DD-PBE0 on HSE06 geometries gives the H-B pair (H_i–B_Si) in alpha-quartz SiO2 [P3_221, trigonal] (charge +1, spin 1/2, about C1 symmetry, nucleus: H with 1 O at 0.98 Å, part of the defect, 2.92 Å from the atom with the most spin) (remark: HSE06, which gave the structure, may spread the hole too far) a ¹H Fermi contact coupling of 0.10 MHz, an axial component b of the ¹H hyperfine tensor (with A∥ = a + 2b) of 2.52 MHz and an atomic spin population (Voronoi partitioning) of -0.001 electrons.

rev-vdW-DF2//r²SCAN+rVV10 gives the reaction ScCl* + F* + SiCl4(g) → ScCl2* + SiFCl3(g) at a top Sc atom (originally bonded to 6 F) on ScF3(100) at its sixfold site (1.62 nm² cell) (remark: not checked against measurements) a ligand uptake energy (negative = exothermic) of -0.27 eV.

rev-vdW-DF2//r²SCAN+rVV10 gives W(NtBu)2(NMe2)2 adsorbed on β-Si3N4(0001) with 6.0 NH2 and 6.0 NH per nm² (coverage 0.67 per nm², intact) (remark: not checked against measurements) an E_slab+ads − E_slab − E_ads,free of -0.68 eV.

rev-vdW-DF2 gives WO(C2H4)Cl3 adsorbed on W(110) (remark: a bond is so stretched that an adsorbate may be little more than its pieces; some starts fell apart, so it may be short-lived) a sum of net atomic Bader charges over the adsorbate of -2.41 e, an adsorption-induced work function shift Δφ for a surface area of 1.14 nm² per adsorbate of -0.11 eV and an ω_max of the adsorbate (harmonic) of 2983 1/cm.

B2GP-PLYP-D3(BJ)//ωB97X-D3(BJ) gives the gas-phase ion-pair formation e⁻ + nPrCHO → CH3CH2CH2CO⁺ + H⁻ + e⁻ (parent molecule: butanal) (remark: not checked against measurements) a minimum energy thermochemically required for the reaction at 0 K of 9.75 eV.

PBEsol on HSE06 geometries predicts that Al on Hf's site next to N on O's site in monoclinic HfO2 [P21/c] (charge -1, spin 1/2, on the O site with 3 Hf at a mean 2.08 Å, about C1 symmetry, nucleus: O with 1 Al at 1.85 Å and 2 Hf at 2.02 to 2.12 Å, 2.73 Å from the atom with the most spin) (remark: this charge is never the stable one) has an isotropic part of the ¹⁷O hyperfine tensor of -5.72 MHz, an anisotropic ¹⁷O hyperfine coupling constant b (A∥ = a + 2b) of -3.96 MHz, an eQV_zz/h at the ¹⁷O nucleus of -0.77 MHz and an atomic spin population (Voronoi partitioning) of 0.024 electrons.

ωB97M-V//ωB97X-D3(BJ) gives the gas-phase dissociative ionization e⁻ + nBuOH → nPr⁺ (rearranged) + CH2OH + 2 e⁻ (parent molecule: 1-butanol) a minimum energy thermochemically required for the reaction at 0 K of 10.70 eV.

r²SCAN+rVV10 predicts that an inhibitor layer of hexanethiol (bound by HexSH → C6H13S* + ½ H2) on clean (0001) facet of Ru (1.57 nm² cell, 0.6 molecules per nm²) has a surface work function of 4.26 eV.